Within r2SCAN meta-GGA, Sb substituting for In (6-fold site) in Pt2In3 in P-3m1 (1 in 18) is found to have a N(E) within ~0.4 eV of EF of 0.253 states/eV per atom. The V_La^{0} defect in AgRh4La2Sb3 in P-4m2 (30-atom cell) was studied in HSE06 hybrid DFT, where its N(E) within ~0.4 eV of EF equals 0.462 states/eV per atom. Within r2SCAN+D3(BJ)+SOC, Se substituting for Te (site 3 of 8) in HfZr2PtTe8 in P3m1 (1 in 32) is found to have a N(E) within ~0.4 eV of EF of 0.240 states/eV per atom. Zr substituting for Y in Y2CuSe in R-3m (1 in 14) was studied in DFT (PBEsol), where its N(E) within ~0.4 eV of EF equals 0.675 states/eV per atom. Within BEEF-vdW, the Co_Fe defect (site 2 of 2) in Al4Fe8U in I4/mmm (6.25% Co) (remark: doubtful) is found to have a N(E) within ~0.4 eV of EF of 1.012 states/eV per atom, a spin polarisation near the Fermi level of -23.52 % and a largest single-site spin moment (m_max) of 2.105 Bohr magnetons. Within HSE06 hybrid DFT, the V_Hf^{0} defect in AgZr4Hf in P4/mmm (24-atom cell) is found to have a N(E) within ~0.4 eV of EF of 0.887 states/eV per atom. The Ta_Sc defect in PdScMg2 in Cmcm (1 in 6) was studied in LAK, where its N(E) within ~0.4 eV of EF equals 0.605 states/eV per atom. The Fe_Al defect in AlNiRh2 in P4/mmm (1 in 8) was studied in r2SCAN meta-GGA, where its N(E) within ~0.4 eV of EF equals 0.726 states/eV per atom, its spin polarisation near the Fermi level equals -23.05 %, its net spin magnetic moment per cell equals 18.15 Bohr magnetons and its largest single-site spin moment (m_max) equals 3.386 Bohr magnetons. Within HSE06 hybrid DFT, ZrFeOs2B2 in Cmmm is found to have a N(E) within ~0.4 eV of EF of 0.249 states/eV per atom, a spin polarisation near the Fermi level of 14.15 % and a largest single-site spin moment (m_max) of 2.472 Bohr magnetons. Within r2SCAN+SOC, Si substituting for Al in LaAg3Al2 in P6/mmm (1 in 12) is found to have a N(E) within ~0.4 eV of EF of 0.528 states/eV per atom. Within HSE06 hybrid DFT, La4GePTe2 in P2/m is found to have a N(E) within ~0.4 eV of EF of 0.271 states/eV per atom. Sn3Pd12W in P4/mmm was studied in r2SCAN+SOC, where its N(E) within ~0.4 eV of EF equals 0.480 states/eV per atom. Within DFT (PBEsol), Zn4Sc3Si2 in P-62m is found to have a N(E) within ~0.4 eV of EF of 0.352 states/eV per atom, a Hill-averaged shear modulus GH of 77.96 GPa, a Hill-averaged Young's modulus of 187.4 GPa, an elastic stiffness c11 of 193.8 GPa, an elastic stiffness c12 of 49.77 GPa and an elastic stiffness c13 of 67.17 GPa. Within r2SCAN+rVV10, the Cl_O defect (1-fold site) in Cr2FeSrO8 in P-3 (1 in 24) is found to have a N(E) within ~0.4 eV of EF of 0.209 states/eV per atom, a spin polarisation near the Fermi level of -68.77 %, a net spin magnetic moment per cell of 15 Bohr magnetons and a largest single-site spin moment (m_max) of 3.778 Bohr magnetons. Within r2SCAN+SOC, Si substituting for Al in CoAl2 in P4/mmm (1 in 16) is found to have a N(E) within ~0.4 eV of EF of 0.420 states/eV per atom. The C_i^{0} defect in Fe3CrTa4 in P4/mmm (32-atom cell) was studied in r2SCAN meta-GGA, where its N(E) within ~0.4 eV of EF equals 0.671 states/eV per atom, its spin polarisation near the Fermi level equals 16.31 %, its net spin magnetic moment per cell equals 14.6 Bohr magnetons and its largest single-site spin moment (m_max) equals 1.847 Bohr magnetons.